Computed values

At the r²SCAN level, CuKPb2S2F2 in P-4m2 (at the lattice parameters of Pb2AgCuS2F2) shows an average nearest-neighbor distance of 2.592 Å and a ⟨d⟩ from the K site to its 8 NNs of 2.763 Å.